crystal  case  functional  remark  surface stress along the 6.38 Å cell edge (tensile positive) [N/m]  surface stress τ transverse to the 6.38 Å unit-cell edge (τ > 0 tensile) [N/m]  absolute in-plane shear surface stress parallel to the 6.38 Å cell edge [N/m]
a free-standing (100) film of 6 cation layers cut from body-centred tetragonal (P42/mnm) GaN  indexed on a 5.5 × 5.5 × 3.2 Å cell, 2×1 cell, with 2 H2O taken up on each face per 35 Å² cell  r2SCAN+rVV10  not checked against measurements  1.39  1.68  0.00